First-principles data

We ran DFT-HSE06 on N_i–N_i in 2H-aluminum nitride (energetically preferred configuration in each charge state) (remark: not checked against measurements) and found that its P_min (q = 0), lowest principal value of the elastic dipole tensor Pij (P > 0 for expansion) is 15.8 eV, its intermediate eigenvalue of the elastic dipole tensor in charge state 0 (positive for lattice expansion) is 19.8 eV and its largest principal value of the elastic dipole tensor in charge state 0 (positive for lattice expansion) is 35.4 eV.
When gaseous SiH2(NEtMe)⁻ (singlet, anion of: (ethylmethylamido)dihydridosilicon) is calculated with ωB97X-D3(BJ), the energy of zero-point vibrations is 3.388 eV.